Calculated properties

Compound, Space group, Case, Method, Remark, Result
sphalerite (zinc(II) sulfide), -, "Na-for-Zn substitution next to a missing S atom, charge +1, atom: Zn with 3 S at 2.24 to 2.25 Å, 3.0 Å from the defect", DFT-r2SCAN, -, Bader charge of Zn (ground state) 0.89 e; change in the Bader charge of Zn (from the perfect crystal) -0.05 e
single interstitial Zn atom in a-Zn₂SiO₄, -, "charge +2, mean over cells", DFT-r2SCAN, a learned potential made the glass, Bader charge of Zn (at the start of migration) 1.39 e; net spin moment (at the start of migration) 0.0 μB; distance from Zn to its nearest atom (at the start of migration) 1.94 Å; strain energy of the glass (at the start of migration) 3.41 eV
trimolybdenum silicide (Mo₃Si), Pm-3n, Zn-for-Si substitution, DFT-r2SCAN, -, Bader charge of Zn -0.27 e; magnetic moment of Zn 0 μB; relaxation volume 1.3 Å³; shortest Zn-Mo distance 2.74 Å
Zn substituted at the Cu position in non-crystalline Cu₅₀Ta₅₀, -, mean over sites, DFT-r2SCAN, a learned potential made the glass, Bader charge of Zn -0.40 e; Bader volume of Zn 13.2 Å³; magnetic moment of Zn 0 μB; distance from Zn to its nearest atom 2.40 Å
hafnium monocarbide (HfC), Fm-3m, "vacancy-mediated migration of Zn, on C's site, paired with a vacancy of C", DFT-r2SCAN, -, Bader charge of Zn (at the transition state) -0.65 e; magnetic moment of Zn (at the transition state) 0.01 μB; relaxation volume (at the transition state) 18.9 Å³; shortest Zn-C distance (at the transition state) 2.01 Å; shortest Zn-Hf distance (at the transition state) 2.50 Å
single interstitial Zn atom in a-Y₂O₃, -, "charge +2, mean over cells", DFT-r2SCAN, a learned potential made the glass, Bader charge of Zn (at the transition state of migration) 1.21 e; net spin moment (at the transition state of migration) 0.0 μB; distance from Zn to its nearest atom (at the transition state of migration) 1.86 Å; strain energy of the glass (at the transition state of migration) 3.04 eV
titanium silicocarbide (Ti₃SiC₂), P6₃/mmc, diffusion of interstitial Zn, DFT-r2SCAN, -, Bader charge of Zn (at the transition state) -0.67 e; magnetic moment of Zn (at the transition state) 0 μB; relaxation volume (at the transition state) 10.9 Å³; shortest Zn-Si distance (at the transition state) 2.23 Å; shortest Zn-Ti distance (at the transition state) 2.49 Å
zinc-blende ZnSe, -, "missing Se atom next to a missing Se atom, charge +2", DFT-r2SCAN, -, Bader charge of Zn (one atom 0.9 Å from the defect's centre) 0.32 e; Bader charge of Se (one atom 2.7 Å from the defect's centre) -0.81 e; Bader charge of Zn (one atom 2.8 Å from the defect's centre) 0.58 e; Bader charge of Se (one atom 2.8 Å from the defect's centre) -0.81 e; Bader charge of Zn (one atom 3.8 Å from the defect's centre) 0.77 e; Bader charge of Se (one atom 3.8 Å from the defect's centre) -0.79 e
niobium metal (Nb), Im-3m, Zn interstitial, DFT-r2SCAN, -, Bader charge of Zn -0.98 e; magnetic moment of Zn 0 μB; relaxation volume 21.6 Å³; shortest Zn-Nb distance 2.35 Å
cobalt disilicide (CoSi₂), Fm-3m, "vacancy-mediated migration of Zn, on Si's site, paired with a vacancy of Si", DFT-r2SCAN, a structure wasn't relaxed in its final electronic state, Bader charge of Zn (in the lowest state) 0.35 e; magnetic moment of Zn (in the lowest state) 0 μB; relaxation volume (in the lowest state) -3.2 Å³; shortest Zn-Co distance (in the lowest state) 2.41 Å; shortest Zn-Si distance (in the lowest state) 2.55 Å
single interstitial Zn atom in a-Ru₇₀Ta₃₀, -, "relaxed from the largest voids, mean over sites", DFT-r2SCAN, a learned potential made the glass, Bader charge of Zn (at rest) -0.03 e; Bader volume of Zn (at rest) 12.1 Å³; magnetic moment of Zn (at rest) 0 μB; distance from Zn to its nearest atom (at rest) 2.49 Å
single interstitial Zn atom in a-MoN, -, "relaxed from the largest voids, mean over sites", DFT-r2SCAN, a learned potential made the glass, Bader charge of Zn (at the easiest hop's saddle) 0.72 e; Bader volume of Zn (at the easiest hop's saddle) 11.2 Å³; magnetic moment of Zn (at the easiest hop's saddle) 0 μB; distance from Zn to its nearest atom (at the easiest hop's saddle) 1.95 Å
hydroxylated hexagonal La₂O₃(0001) (10.0 OH/nm²), -, "Zn atom (in C2H5Zn; bonded to C, and to 3 O of the surface) of the adsorbed product of the step O-H* + ZnEt2 → O-ZnEt* + C2H6, coverage 0.83 per nm²", r2SCAN on r2SCAN+rVV10 geometries, "one of several forms of this termination; the surface is metastable, as it has a lower form; the product may have lower forms", Bader charge of Zn (ground state) 1.07 e
"hydroxylated α-cristobalite SiO₂(101) (single silanols, 4.9 OH/nm²)", -, "Zn atom (in C6H18SbSi2Zn; bonded to Sb, and to O of the surface) of the adsorbed product of the step O-ZnCl* + Sb(SiMe3)3 → O-Zn(Sb(SiMe3)2)* + SiMe3Cl (earlier: ZnCl2 binds at O-H and loses Cl as HCl), coverage 0.61 per nm²", r2SCAN on r2SCAN+rVV10 geometries, "the product may have lower forms; less sure, as electrons probably drifted into a level that the hole pulls down", "Bader charge of Zn (with the core hole, counting its charge) 1.19 e; adsorbate's gain of Bader electrons with the core hole (which overstates the charge transfer) 0.15"